DFT results

When silicon(IV) selenide (space group I-42d, no. 122) is calculated with r²SCAN and r²SCAN+rVV10, the refractive index for light polarized perpendicular to the c axis is 2.438 and the refractive index nc (E ∥ c) is 2.459.

When conduction-band electrons in potassium acid carbonate (space group P21/c, no. 14) is calculated with r²SCAN+SOC, the Seebeck coefficient S at T = 900 K and doping concentration 1e+18 cm⁻³ is -662 μV K⁻¹, the Seebeck coefficient S at T = 900 K and doping concentration 1e+19 cm⁻³ is -464 μV K⁻¹, the Seebeck coefficient S at T = 900 K and doping concentration 1e+20 cm⁻³ is -273 μV K⁻¹ and the Seebeck coefficient S at T = 900 K and doping concentration 1e+21 cm⁻³ is -130 μV K⁻¹.

We ran r²SCAN+U on gamma-cobalt(II) metavanadate and found that its first-neighbor distance r(V–O) is 1.61 Å and its first-neighbor distance r(Co–O) is 1.99 Å.

We ran r²SCAN+SOC on electrons in CaGe3S4 (space group Cmcm) (remark: The undoped crystal's own electrons and holes change the coefficient by 10 μV/K or more up to 10¹⁸ per cm³ at 900 K, and the second set's often at heavier doping and lower temperature too. Those values hang on the gap, and on giving electrons and holes the same relaxation time. r2SCAN usually makes a gap too narrow. HSE06 gives these bands a gap of 1.10 eV) and found that its (S²σ/τ)_max at T = 300 K subject to abs(S) ≥ 100 μV/K is 6.5 ×10¹⁰ W/(m K² s).

We ran HSE06+SOC on BaMg2Sb2 (space group P-3m1, no. 164) and found that its Seebeck coefficient α at 600 K without doping is -135 μV K⁻¹ and its Seebeck coefficient α at 900 K without doping is -117 μV K⁻¹.

We ran r²SCAN+U on BaLa3Ti4O12 (space group P1) and found that its one-dimensional rms displacement of Ba atoms at 298 K is 0.073 Å, its one-dimensional rms displacement of La atoms at 298 K is 0.079 Å, its one-dimensional rms displacement of Ti atoms at 298 K is 0.061 Å and its one-dimensional rms displacement of O atoms at 298 K is 0.086 Å.

When Cu2MgSiSe2S2 (space group Fmm2) is calculated with r2SCAN meta-GGA, the phonon free energy at 50 K is 39 meV/atom, the phonon free energy at 100 K is 35 meV/atom, the phonon free energy at 200 K is 18 meV/atom, the phonon free energy at 298 K is -9 meV/atom, the phonon free energy at 600 K is -133 meV/atom and the phonon free energy at 1000 K is -357 meV/atom.

We ran r²SCAN+SOC on conduction-band electrons in Bi2InS4F (space group C2/m, no. 12) and found that its Seebeck coefficient S at T = 900 K and doping concentration 1e+18 cm⁻³ is -688 μV K⁻¹, its Seebeck coefficient S at T = 900 K and doping concentration 1e+19 cm⁻³ is -490 μV K⁻¹, its Seebeck coefficient S at T = 900 K and doping concentration 1e+20 cm⁻³ is -294 μV K⁻¹ and its Seebeck coefficient S at T = 900 K and doping concentration 1e+21 cm⁻³ is -122 μV K⁻¹.

When conduction-band electrons in ordered In1.5Ga0.5O3 (space group Ia-3, no. 206) is calculated with r²SCAN+SOC, the peak relaxation-time-normalized power factor at 300 K is 1.9 ×10¹⁰ W/(m K² s), the peak relaxation-time-normalized power factor at 600 K is 5.2 ×10¹⁰ W/(m K² s) and the peak relaxation-time-normalized power factor at 900 K is 9.4 ×10¹⁰ W/(m K² s).

We ran r2SCAN meta-GGA on Ba3YPtRuO9 (space group C2/m) (at 600 K) and found that its third-order force as a percentage of the second-order force for classical thermal displacements is 22, its percentage contribution of four-phonon processes to the scattering of heat-carrying phonons is 18 and its percentage of lattice thermal conductivity from wave-like tunnelling is 44.

We ran r2SCAN meta-GGA on huntite (CaMg3(CO3)4) and found that its Kurtz–Perry effective second-harmonic generation coefficient dKP is 1.07 pm/V, its maximum second-order NLO coefficient d for co-polarized fundamental and SH waves is 1.55 pm/V and its Miller's ratio is 0.242 pm/V.

We ran r2SCAN meta-GGA on CaIrO4 (space group P21) and found that its √⟨u_a²⟩ of O at 298 K is 0.081 Å, its root mean square displacement (RMSD) of O along the crystallographic b axis at 298 K is 0.088 Å and its root-mean-square displacement of oxygen along the c axis at 298 K is 0.086 Å.